DFT results

According to DFT (r2SCAN), Zr6ZnGa2 (space group P-62m) has an E_f of -0.4 eV/atom.
According to r²SCAN+U, CoIrF6 (space group R-3) has an E_f of -1.9 eV/atom.
According to DFT (r2SCAN), CaMgPuO6 (space group P-31c) has an E_f of -2.5 eV/atom.
According to DFT (r2SCAN), orthorhombic Hf2Rh5Ge (space group Pbam) has an E_f of -0.9 eV/atom.
At the DFT (r2SCAN) level, tetragonal YPd2P2 (space group P4/nmm) shows an E_f of -0.9 eV/atom.
At the DFT (r2SCAN) level, TiPt6Cu3 (space group P21/m) shows an E_f of -0.4 eV/atom.
According to r²SCAN+rVV10, rhombohedral Na4La3ScTe8 (space group R-3m) has an E_f of -1.6 eV/atom.
According to DFT (r2SCAN), tetragonal BaMnIrAs2 (space group I-4m2) has an E_f of -0.8 eV/atom.